Calculations on intermetallic LiTiPtGa [#216] with r2SCAN yield a formation energy of -0.89 eV atom⁻¹.